Calculated properties

- gas-phase dissociation AlMe3(AsH3)⁻ (in loosely held pieces) → AlMe2(AsH3) + CH3⁻: ωB97M-V//ωB97X-D3(BJ) (remark: not checked against measurements) dissociation energy (T = 0 K) 4.06 eV